DFT results

crystal & space group & case & functional & remark & result \\
\hline
calcium cadmium iodide CaCdI$_4$ & #12 & nanosheet, 1-layer slab & rVV10 & - & ionization energy 6.62 eV \\
Sn$_2$Ge$_3$C(11-20) & #156 & 3.9 Å thick & DFT (PBEsol) & - & ionization energy 4.59 eV \\
magnesium tin oxide MgSnO$_2$ & #39 & neutral Mg monovacancy (V$_{\mathrm{Mg}}$), pure-element reservoirs, 32-atom supercell & DFT-LDA & doubtful: it includes the strain energy of another functional's geometry & formation energy E$_f$ 4.80 eV \\
CoTa$_6$C$_3$S$_6$ & #12 & neutral C monovacancy (V$_{\mathrm{C}}$) (site 1 of 2), 32-atom host supercell & hybrid DFT (HSE06) & - & DOS within ~0.4 eV of E$_F$ 0.286 states/eV per atom; spin polarisation near the Fermi level -8.52 %; net spin magnetic moment per cell 3.013 μB; maximum atom-resolved spin moment 1.931 μB \\
Y-Ag-Cu-Ga compound Y$_2$AgCu$_4$Ga$_3$ & #115 & neutral Ga monovacancy (V$_{\mathrm{Ga}}$) (5-fold site), pure-element reservoirs, 30-atom supercell & DFT-LDA & doubtful: it includes the strain energy of another functional's geometry & formation energy E$_f$ 1.74 eV \\
Cu-Al compound Cu$_5$Al$_4$ & #139 & (110) slab, 22.2 Å thick & hybrid DFT (HSE06) & doubtful: it includes the strain energy of another functional's geometry & surface energy σ 1.41 J m-2 \\
chalcopyrite cadmium germanium diarsenide & #122 & W-on-Ge substitution (W$_{\mathrm{Ge}}$), substitution level 1/8 & DFT (r2SCAN) & - & lattice parameter along the a axis 5.987 Å; c lattice constant 11.34 Å; average distance from the dopant site to its 4 nearest neighbors 2.438 Å; relative change in volume per atom 0.408 % \\
Sc-Zr-Co compound ScZr$_2$Co & #62 & (110) slab, 7.6 Å thick & DFT (r2SCAN) & - & DOS within ~0.2 eV of E$_F$ 1.214 states/eV per atom \\
lanthanum palladium nickel arsenide La$_2$PdNi$_3$As$_4$ & #115 & - & DFT (r2SCAN) & - & lattice parameter along the a axis 4.306 Å; c lattice constant 9.523 Å; density 8.086 g/cm3; mean nearest-neighbour distance 2.581 Å; average distance from Pd to its 4 nearest neighbors 2.523 Å \\
Zr3Fe2Rh & P4/mmm & - & r2SCAN+rVV10 & - & DOS within ~0.4 eV of E$_F$ 0.674 states/eV per atom; spin polarisation near the Fermi level 1.60 %; maximum atom-resolved spin moment 1.610 μB \\
NiO$_2$ (nickel(IV) oxide) & #186 & nanosheet, 3 layers thick & HSEsol & - & computed min. direct gap 2.861 eV \\
yttrium palladium sulfide Y$_7$Pd$_2$S$_2$ & - & (010) surface slab, thickness ≈ 15 Å, indices referred to the ordered cell & DFT (PBEsol) & - & lattice parameter along the a axis 3.802 Å; b-axis length 9.118 Å; mean nearest-neighbour distance 2.791 Å; vertical distance between the top and bottom atoms 13.16 Å \\
V-Rh compound V$_8$Rh & #139 & neutral vanadium monovacancy (v$_{\mathrm{V}}$) (next to 8 V), rhodium-rich, 27 atoms/cell & vdW-DF3-opt2 & doubtful: it includes the strain energy of another functional's geometry & formation energy E$_f$ 2.73 eV \\
tungsten niobium chromium carbide WNbCr$_2$C$_3$ & #8 & - & hybrid DFT (HSE06) & - & DOS within ~0.4 eV of E$_F$ 0.306 states/eV per atom; spin polarisation near the Fermi level -1.40 %; maximum atom-resolved spin moment 2.360 μB \\
Zr-Hf-Ta-Co compound ZrHf$_2$Ta$_2$Co & #119 & - & GAM & - & DOS within ~0.4 eV of E$_F$ 1.082 states/eV per atom; spin polarisation near the Fermi level 1.23 % \\
alpha-HgNa(001) & - & 7.7 Å thick & r2SCAN+D4 & - & DOS within ~0.2 eV of E$_F$ 0.337 states/eV per atom \\
Ga$_3$Al$_5$Ge$_4$O$_{20}$ & #1 & - & hybrid DFT (HSE06) & doubtful & threshold energy for strong absorption (10 per micrometer) 6.593 eV \\
Al$_2$InBAs$_4$(11-20) & #160 & 7.9 Å thick & DFT-LDA & doubtful: it includes the strain energy of another functional's geometry & surface energy σ 0.59 J m-2 \\
titanium gallium nitride Ti$_2$GaN & - & (11-20) surface slab, film thickness ~9 Å, plane indexed on the ordered lattice, Zr replacing the outermost Ti atoms & DFT (PBEsol) & - & DOS within ~0.2 eV of E$_F$ 0.572 states/eV per atom; spin polarisation near the Fermi level 4.46 %; maximum atom-resolved spin moment 0.027 μB \\
Mg-Co-Ga compound MgCoGa$_2$ & #14 & (010) slab, 3.6 Å thick & DFT-LDA & doubtful: the average over energy may be far from the value at the Fermi level itself, and can even change the other way & DOS within ~0.2 eV of E$_F$ 0.538 states/eV per atom \\
Zn-Al compound ZnAl & #129 & (100) slab, 12.7 Å thick & hybrid DFT (HSE06) & - & computed band gap 0.00 eV \\
titanium iridium germanide Ti$_2$IrGe$_2$ & #128 & (100) slab, 12.8 Å thick & DFT (PBEsol) & - & surface energy σ 1.73 J m-2 \\
Hf5Te4 & I4/m & (101) surface, 7.0 Å film & DFT (r2SCAN) & - & surface energy σ 1.09 J m-2 \\
hafnium tin oxide HfSnO$_4$ & #65 & neutral O interstitial (O$_{\mathrm{i}}$), 48-atom host supercell & hybrid DFT (HSE06) & - & computed widest band gap in the vicinity of the Fermi level 4.316 eV; computed HOMO-LUMO energy gap ΔE$_{HL}$ 4.316 eV \\